Au1 Ba2 P1 (#160) was studied in DFT (LDA), where its theoretical minimum direct band gap equals 0.797 eV.
Within DFT (LDA), Sn1 Sr4 Te5 (#166) is found to have a ΔHf of -1.5 eV per atom.
Within DFT-PBEsol, SrMgCu2 (R3m) (on the lattice of SrMgZn2) is found to have a bulk resistivity at room temperature of 12 uOhm cm.
Ca1 Ga2 N4 Si1 (#121) was studied in DFT (r2SCAN) (remark: without LO-TO splitting), where its highest optical phonon frequency at Γ equals 833 cm^-1.